Ba2Rh2Sn (C2/c)
functional: r2SCAN meta-GGA
absorptive part of the interband relative permittivity at 3 eV: 13
absorptive part of the interband relative permittivity at 5 eV: 4.2

YCuAuGe2 (I-4m2)
functional: r2SCAN meta-GGA
absorptive part of the interband relative permittivity at 3 eV: 14
absorptive part of the interband relative permittivity at 5 eV: 9.8

RuGe2 (C2/m)
functional: r2SCAN meta-GGA
absorptive part of the interband relative permittivity at 3 eV: 21
absorptive part of the interband relative permittivity at 5 eV: 20

Ca2Rh2Sn (Immm)
functional: r2SCAN meta-GGA
absorptive part of the interband relative permittivity at 3 eV: 11
absorptive part of the interband relative permittivity at 5 eV: 4.0

V4MnRu (No. 123)
functional: r2SCAN meta-GGA
absorptive part of the interband relative permittivity at 3 eV: 29
absorptive part of the interband relative permittivity at 5 eV: 10

Nb4GeC2P (No. 187)
functional: r2SCAN meta-GGA
absorptive part of the interband relative permittivity at 0.5 eV: 49
absorptive part of the interband relative permittivity at 0.75 eV: 35
absorptive part of the interband relative permittivity at 1 eV: 43
absorptive part of the interband relative permittivity at 1.25 eV: 32
absorptive part of the interband relative permittivity at 1.5 eV: 27
absorptive part of the interband relative permittivity at 2 eV: 20

Mg2AgZn3 (No. 166)
functional: r2SCAN meta-GGA
absorptive part of the interband relative permittivity at 0.5 eV: 36
absorptive part of the interband relative permittivity at 0.75 eV: 55
absorptive part of the interband relative permittivity at 1 eV: 56
absorptive part of the interband relative permittivity at 1.25 eV: 54
absorptive part of the interband relative permittivity at 1.5 eV: 43
absorptive part of the interband relative permittivity at 2 eV: 28

Ni3Pt2Zn4 (No. 12)
functional: r2SCAN meta-GGA
absorptive part of the interband relative permittivity at 3 eV: 9.9
absorptive part of the interband relative permittivity at 5 eV: 6.8